r²SCAN run on Sc₅SiSe₄ [I4/m, No. 87] finished: ρ = 4.61 g/cm3, decomposition energy (negative if stable) = 4 meV/atom, cohesive energy (E_coh) = 5.16 eV per atom, total DOS at the Fermi energy = 0.48 per eV per atom
r2SCAN+U run on NiBiIO₆ [P3̄1c, No. 163] finished: highest magnetic moment on any atom = 1.70 Bohr magnetons, magnetization = 0.00 T, E(lowest non-FM order) − E(FM) = -2 meV per magnetic atom
Boltzmann equation in r2SCAN+rVV10 run on Ge₅Te₆ [R3̄m, No. 166] (remark: without scattering by electrons; metallic, and in good metals electrons carry most of the heat; the lattice part leaves out scattering by electrons, so may be too high) finished: r²SCAN Wiedemann-Franz electronic thermal conductivity κel at 300 K = 6.90 W/m-K, lattice thermal conductivity (κxx + κyy + κzz)/3 at 300 K (r2SCAN, BTE) = 1.80 W/m-K, average lattice thermal conductivity at 300 K for a grain size of 20 nm (r2SCAN+rVV10) = 1.22 W/m-K
Boltzmann equation in the hybrid HSE06 run on InLa₂N [Cmcm, No. 63] finished: wave-like tunneling fraction of κL at 300 K from the Boltzmann transport equation with HSE06 = 4.60 %, avg. phonon linewidth/frequency (300 K, BTE, HSE06) = 3.58 %